transition-state theory with Eckart tunneling on ωB97M-V//ωB97X-D3(BJ) gives the gas-phase protolysis Ir(C2H4)2Cp + HI → Ir(C2H4)2I + CpH (remark: this method missed its lab check on rates) a log10 of the reaction probability per collision (100 °C, high-pressure limit) of -18.8, a log10 of the reaction probability per collision (200 °C, high-pressure limit) of -15.8, a log10 of the reaction probability per collision (300 °C, high-pressure limit) of -13.9 and a log10 of the reaction probability per collision (400 °C, high-pressure limit) of -12.5. harmonic transition-state theory on RPBE//rev-vdW-DF2 gives the reaction Ir(acac)(CO)2* → Ir(CO)2* + acac* on Ir(111) precovered with 1.2 acac per nm² (1.61 nm² cell, acac: acetylacetonate) (remark: the saddle has no imaginary mode on a rigid slab; DFT didn't follow the whole path; may be too fast, as any rise to the separated fragments isn't counted) a log10 of the forward rate constant in s⁻¹ (200 °C) of -3.4, a log10 of the forward rate constant in s⁻¹ (300 °C) of -0.7, a log10 of the forward rate constant in s⁻¹ (400 °C) of 1.2 and a log10 of the reaction probability per collision from the gas (300 °C, if the layer doesn't block it) of -17.1. r2SCAN with HSE06 band edges + a polaron self-interaction correction predicts that a Gd atom occupying a Zr lattice site in ordered Hf<sub>0.5</sub>Zr<sub>0.5</sub>O<sub>2</sub> [P2<sub>1</sub>, monoclinic] (ordered alloy) (remark: a charge may not be stable; the host's gap may be too narrow; the carriers probably lie mostly on the host's atoms; this method missed its lab check; 4f levels left out) has a transition level above valence band (0/-1) of 0.77 eV and a transition level below conduction band (0/-1) of 4.94 eV. RPBE predicts that Ag self-diffusion along the Σ11 (113)[1-10] symmetric tilt grain boundary in fcc Ag (remark: the same calculation in r2SCAN missed its lab check; may depend on the cell's width) has a migration barrier of the Ag self-interstitial (along [33-2]) of 0.39 eV. detailed balance with unit sticking on r2SCAN+rVV10//rev-vdW-DF2 predicts that SiO* on Si-terminated Mo<sub>5</sub>Si<sub>3</sub>(110) (remark: the same calculation in rev-vdW-DF2 missed its lab check on binding energies) has a log10 of the desorption rate constant in s⁻¹ (200 °C) of -10.6, a log10 of the desorption rate constant in s⁻¹ (300 °C) of -5.9 and a log10 of the desorption rate constant in s⁻¹ (400 °C) of -2.6. r2SCAN+rVV10 gives RuO4 adsorbed on a full inhibitor layer of HCOOH (bound by HCOOH → CHO2* + ½ H2; 5.6 per nm²), less one molecule per cell, on bare TiN(100) (1.78 nm² cell) (remark: not checked against measurements) a molecular adsorption energy (negative if bound) of -4.77 eV. ωB97M-V//ωB97X-D3(BJ) predicts that gaseous GeCl2(acac) (name: (acetylacetonato)dichlorogermanium) (remark: not checked against measurements) has an adiabatic electron affinity (the anion is rearranged) of 3.36 eV. LDA predicts that polar orthorhombic (Pca2_1) Hf<sub>0.5</sub>Zr<sub>0.5</sub>O<sub>2</sub>, Gd on 3.12% of cation sites, Ga on 3.12% of cation sites, compensating O vacancies on 1.56% of O sites (unstressed, one Hf<sub>15</sub>Zr<sub>15</sub>GdGaO<sub>63</sub> SQS, +P to −P along the lowest unconstrained path located, 32 f.u. switched) (remark: not checked against measurements) has a switching barrier of 29.0 meV per formula unit. r2SCAN+rVV10 gives the reaction O-H* + O-Hf(NMe2)3* → (O)2Hf(NMe2)2* + HNMe2 (later ligand exchange; following O-H* + Hf(NMe2)4 → O-Hf(NMe2)3* + HNMe2; the grafted Hf is bonded to one O and one OH of the surface) on a-HfO<sub>2</sub> with 6.7 OH/nm² (surface supercell of 1.19 nm²) (remark: one patch of a glass that a learned potential made) a Bader charge of the reacting Hf atom at the transition state of 2.52 e and a Bader charge of the reacting N atom at the transition state of -1.23 e. rev-vdW-DF2 gives the band of the symmetric N-H stretch of NH2 bonded to Al (one mode per cell) at the reacting site after the step N-H* + Hf(NEtMe)4 → N-Hf(NEtMe)3* + HNEtMe on (10-10) face of AlN whose topmost Al atoms each carry one NH<sub>2</sub> and whose topmost N atoms each carry one H (simulation cell of 0.9 nm²) (remark: the product may have lower forms) a harmonic wavenumber of 3393 cm-1. LAK on r2SCAN geometries gives an O atom (bonded to 1 In, 1 Ga and 1 Zn; 2.67 Å from the defect) at interstitial H (charge -1; as H on metal; nearest metals Zn at 1.7 Å, In at 1.9 Å, Ga at 2.9 Å, In at 3.1 Å and Ga at 3.5 Å) in amorphous InGaZnO4 (cooled at 270 K/ps) (remark: such values missed their lab check; a learned potential made the glass; usually not the lowest form at this charge; includes a lasting rearrangement of the glass; the sign means little, as η is near 1) a quadrupole coupling C_Q of ¹⁷O of -4.52 MHz. r2SCAN gives Al on Si's site next to interstitial H in beta-Si3N4 [P63/m] (charge 0) a Bader charge of N (one atom 2.9 Å from the defect's centre) of -2.31 e, a Bader charge of N (one atom 3.3 Å from the defect's centre) of -2.31 e, a Bader charge of Si (mean over 2 atoms 3.3 Å from the defect's centre) of 3.08 e, a Bader charge of Si (one atom 3.6 Å from the defect's centre) of 3.09 e, a Bader charge of Si (one atom 3.7 Å from the defect's centre) of 3.09 e and a Bader charge of Si (one atom 3.9 Å from the defect's centre) of 3.09 e.